Computed values

1. Zn3Te2Se in Cc: r2SCAN+rVV10 shear modulus of elasticity 26.6 GPa, Young modulus 69.0 GPa, ν 0.30, density ρ 5.62 g/cm³, hydrostatic bulk modulus 56.6 GPa, A_U 0.75
2. Co3Si in Cmcm: r²SCAN shear modulus of elasticity 110 GPa, Young modulus 284 GPa, ν 0.29, density ρ 8.11 g/cm³, hydrostatic bulk modulus 225 GPa, A_U 0.94
3. CuLaNiZn in R3m: r²SCAN shear modulus of elasticity 27.4 GPa, Young modulus 73.9 GPa, ν 0.35, density ρ 7.28 g/cm³, hydrostatic bulk modulus 81.3 GPa, A_U 0.83
4. Ag3Y2 in I4/mmm: r²SCAN shear modulus of elasticity 27.3 GPa, Young modulus 73.3 GPa, ν 0.34, density ρ 7.45 g/cm³, hydrostatic bulk modulus 76.9 GPa, A_U 1.1
5. In4PtZn in P4/mmm: r²SCAN shear modulus of elasticity 30.1 GPa, Young modulus 79.4 GPa, ν 0.32, density ρ 8.92 g/cm³, hydrostatic bulk modulus 71.9 GPa, A_U 0.11
6. AgAl5 in P-1: r²SCAN shear modulus of elasticity 39.9 GPa, Young modulus 105 GPa, ν 0.32, density ρ 4.15 g/cm³, hydrostatic bulk modulus 95.3 GPa, A_U 0.17
7. Mg2Y in Fd-3m: r²SCAN shear modulus of elasticity 24.3 GPa, Young modulus 61.7 GPa, ν 0.27, density ρ 2.92 g/cm³, hydrostatic bulk modulus 44.4 GPa, A_U 0.72
8. Ba4Ag3Te in Pm: r²SCAN shear modulus of elasticity 10.2 GPa, Young modulus 26.8 GPa, ν 0.31, density ρ 5.52 g/cm³, hydrostatic bulk modulus 23.4 GPa, A_U 0.78